crystal	case	functional	remark	result
dissociation of adsorbed CH₂CCH into adsorbed CH₂CC and H on Mo/N-terminated β-Mo₂N(001)	-	RPBE//rev-vdW-DF2	the program warned about an electronic state	E_TS − E_IS, with the adsorbed reactant as initial state 0.28 eV
bond scission in adsorbed cyclo[CH₂CH₂CHCHCH] yielding CpH(ads) and H(ads) on CoSi₂(110) with a terminating layer of Co and Si	-	RPBE//rev-vdW-DF2	the barrier may be too low, as DFT didn't follow the whole path	E_TS − E_IS, with the adsorbed reactant as initial state 0.82 eV
F atom transfer from adsorbed SiF₂I₂ to the Si-terminated (112) surface of tetragonal MoSi₂, leaving SiFI₂*	-	r2SCAN+rVV10//rev-vdW-DF2	the same calculation in rev-vdW-DF2 missed its lab check	E_TS − E_IS, with the adsorbed reactant as initial state 0.96 eV; transition-state energy relative to the gas-phase reactant 0.40 eV
the reaction AlF* → Al* + F* on Mo(110)	-	rev-vdW-DF2	this method missed its lab check	E_TS − E_IS, with the adsorbed reactant as initial state 1.14 eV; transition-state energy relative to the gas-phase reactant -1.40 eV
the reaction PH2* → PH* + H* on Ir(111)	-	r2SCAN+rVV10//rev-vdW-DF2	the same calculation in rev-vdW-DF2 missed its lab check	E_TS − E_IS, with the adsorbed reactant as initial state 0.21 eV
splitting of C₂H₅* into CH₃* + CH₂* on the mixed hafnium/nitrogen-terminated HfN(100) surface	-	rev-vdW-DF2	this method missed its lab check; the program warned about an electronic state	E_TS − E_IS, with the adsorbed reactant as initial state 1.84 eV
CH₃C(C)C(C)CH₃(a) → CH₃C(C)CCH₃(a) + C(a) on the ruthenium (0001) surface	-	RPBE//rev-vdW-DF2	-	E_TS − E_IS, with the adsorbed reactant as initial state 1.36 eV
CH₃CCHCCH₂* dissociation to CH₃CCHCCH* + H* on the IrAl(110) surface exposing both Al and Ir	-	optB88-vdW//rev-vdW-DF2	the same calculation in rev-vdW-DF2 missed its lab check	E_TS − E_IS, with the adsorbed reactant as initial state 0.51 eV
reaction Pt(CH₃)₂(CO)₂* → Pt(CH₃)(CO)₂* + CH₃* on Si-terminated PtSi(011) (axes b < a < c)	-	rev-vdW-DF2	this method missed its lab check; it probably has a faster way to split	E_TS − E_IS, with the adsorbed reactant as initial state 0.29 eV; transition-state energy relative to the gas-phase reactant -1.05 eV
the reaction Al(CH3CH(CH2)CH3)* → Al* + CH3CH(CH2)CH3* on Al-terminated Al3Ta(110)	-	RPBE//rev-vdW-DF2	-	E_TS − E_IS, with the adsorbed reactant as initial state 0.59 eV
the reaction chd* → cyclo[CH2CHCHCHCHCH]* + H* on Si-terminated Mo5Si3(110)	chd: 1,3-cyclohexadiene	RPBE//rev-vdW-DF2	the barrier may be too low, as DFT didn't follow the whole path	E_TS − E_IS, with the adsorbed reactant as initial state 0.90 eV; transition-state energy relative to the gas-phase reactant 0.41 eV
Al(CH₃)₃Cl* dissociation to Al(CH₃)₃* + Cl* on the NiAl(110) surface exposing both Al and Ni	-	optB88-vdW//rev-vdW-DF2	the same calculation in rev-vdW-DF2 missed its lab check; only an estimate, as no saddle converged	E_TS − E_IS, with the adsorbed reactant as initial state 0.25 eV